Simulation summary

We ran PET-MAD-S 1.6+D3(BJ) (machine-learned potential) on CsNaMg2P2 in P4mm and found that its frequency of the lowest Γ-point optical mode (negative values denote imaginary frequencies) is 73.77 cm^-1.
We ran HSE06 on AgSeO4 in P-1 (remark: doubtful: it relaxed to a cell whose proportions differ from the given one's by over 8%) and found that its frequency of the lowest Γ-point optical mode (negative values denote imaginary frequencies) is 29.81 cm^-1.
When Hg2OS in Cm is calculated with MACE-MPA-0 (machine-learned potential), the V/N is 22 A^3/atom.
We ran PBEsol on AgCu2GaS4 in I-42m and found that its c33 is 98.54 GPa, its c44 is 25.47 GPa and its Poisson's ratio (Voigt–Reuss–Hill average) is 0.403.
When ordered SnS1.5Te0.5 in Pm is calculated with r2SCAN+rVV10, the D(E) averaged from about 0.2 eV below to about 0.2 eV above EF is 0.117 states/eV per atom.
We ran MACE-MPA-0 (machine-learned potential) on Al3Rh3Ni2PdZn3 in Imm2 and found that its ΔHf is -0.7 eV per atom.
As measured, unstrained AlP (zincblende, F-43m) has a band gap of 2.45 eV (298 K, indirect). When AlP (aluminum phosphide) in P42/mnm (+3% uniaxial strain along [001], other dimensions held) is calculated with GLLB-SC, the theoretical bandgap energy is 2.8 eV.
When Zn6S2TeSe3 in P1 (-1.5% uniaxial strain along [001]) is calculated with DD-RSH-CAM, the theoretical bandgap energy is 3.0 eV.
When Zr3Ir2NiZnAl2 in Amm2 is calculated with r2SCAN, the V/N is 17 A^3/atom.
When ScIn2Al in P4/mmm is calculated with rVV10, the theoretical bandgap energy is 0.0 eV.
We ran HISS on Nb2GaC (niobium gallium carbide) in R-3m and found that its D(E) averaged from about 0.2 eV below to about 0.2 eV above EF is 0.346 states/eV per atom and its average Fermi velocity is 6.139 10⁵ m/s.
When NbO (niobium monoxide) in P4/nmm (on the lattice of VO) is calculated with HSE06, the D(E) averaged from about 0.2 eV below to about 0.2 eV above EF is 0.262 states/eV per atom and the average Fermi velocity is 9.353 10⁵ m/s.
When BeZnPb2As4 in I-42m is calculated with PET-OMAD-S (machine-learned potential), the polycrystalline shear modulus in the Voigt-Reuss-Hill approximation is 24.86 GPa, the polycrystalline Young's modulus (Hill) is 64.93 GPa, the c11 is 80.31 GPa, the c12 is 43.26 GPa, the c13 is 46.08 GPa and the c33 is 71.61 GPa.
We ran r2SCAN on In2SnSe in I-42d and found that its ΔHf is -0.3 eV per atom.
We ran HSE06 on KHI2 in I4/mcm and found that its bulk modulus K is 9 GPa.
We ran PBEsol on YNi2Si2 in I4/mmm and found that its frequency of the lowest Γ-point optical mode (negative values denote imaginary frequencies) is 140.8 cm^-1.